| crystal | symmetry | case | method | result |
|---|---|---|---|---|
| ZrICl | C2/m | - | r2SCAN+rVV10 | ΔE_f -1.52 eV per atom |
| CrNbVO6 | Pna2_1 | - | r2SCANh | r2SCANh band gap 1.80 eV; ΔE_g (smallest vertical gap minus band gap, r²SCANh) 0.10 eV |
| cubic K2Sn2O3 | - | - | hybrid DFT (HSE06) | ΔE_f -1.43 eV per atom |
| RbCuFeF7 | Pc | element: Cu | PBEsol+U+V (U and V by linear response) | DFT+U+V bandgap E_g (PBEsol functional) 1.90 eV |
| LiCuMgS2 | P2/m | - | r2SCANh | theoretical minimum direct band gap 2.97 eV; crystallographic density D_x 3.38 g cm⁻³; energy relative to competing phases 29 meV/atom |
| spinel Co2SiO4 | - | double counting: following, kelvin: 600 | PBEsol+DMFT at 600 K | magnetic-ion contribution to the states at the poorer edge of the DMFT gap (0 if there is no gap or a wide band sets it) 92 %; average long-lived magnetic moment of the Co atoms from DMFT 2.9 Bohr magnetons |
| CrMoOF4 | P-1 | - | r2SCAN+U | net spin moment 0.00 μ_B/atom |
| TlCuZrS3 | Cmcm | NSP calculation | DFT (r2SCAN) | crystallographic density D_x 5.81 g cm⁻³; crystal binding energy relative to isolated atoms 4.60 eV per atom |